Within r2SCAN+rVV10 shifted to the HSE06 gap, C11H18O3S2 [C2] is found to have a refractive index n (λ → ∞) of 1.68, an optical permittivity ε_opt of 2.82, a n(589 nm) of 1.70, a long-wavelength birefringence of 0.066, a Δn(589 nm) of 0.070 and an Abbe coefficient of 48.